{"formula": "Y4ZrCu", "sg": "P4/mmm", "case": "on the lattice of Sc4ZrCu", "xc": "r2SCAN+SOC", "calculated electronic band gap [eV]": 0.00}
{"formula": "NaBiSTe", "sg": "R3m, No. 160", "xc": "DSH", "calculated electronic band gap [eV]": 2.10}
{"formula": "ZrCoNi₄", "sg": "F4̄3m, No. 216", "case": "at 2.5 GPa", "xc": "r2SCAN+SOC", "calculated electronic band gap [eV]": 0.00}
{"formula": "SnZn4SSe4", "sg": "R3m", "xc": "DFT-LDA", "remark": "doubtful: the gap is so narrow that the bands may be crossed or inverted", "calculated electronic band gap [eV]": 0.06}
{"formula": "CoCu2Ni", "sg": "C2/m", "xc": "r²SCAN", "calculated electronic band gap [eV]": 0.00}
{"formula": "SrSnV₂O₈", "sg": "P3̄m1, No. 164", "xc": "CAM-B3LYP+SOC", "calculated electronic band gap [eV]": 7.97}
{"formula": "BeHgS₂", "sg": "R3m, No. 160", "xc": "GGA-PBEsol", "calculated electronic band gap [eV]": 0.83}
{"formula": "ordered Sn₀.₅Ge₀.₂₅Si₀.₂₅", "sg": "P4̄m2, No. 115", "xc": "HSE", "calculated electronic band gap [eV]": 0.59}
{"formula": "GeSnO₃", "sg": "R3̄c, No. 167", "xc": "DFT-LDA", "calculated electronic band gap [eV]": 2.05}
{"formula": "ordered Ti₂Mo₀.₅W₀.₅C₂", "sg": "Pm, No. 6", "case": "+1.5% (001) biaxial strain", "xc": "HSE", "calculated electronic band gap [eV]": 0.00}
{"formula": "ordered MgHf₀.₅Zr₀.₅N₂", "sg": "P2/m, No. 10", "case": "+1.2% (010) biaxial strain", "xc": "MS1", "calculated electronic band gap [eV]": 1.39}
{"formula": "MgScAu₂Si₂", "sg": "P6̄m2, No. 187", "xc": "GGA-PBEsol", "calculated electronic band gap [eV]": 0.00}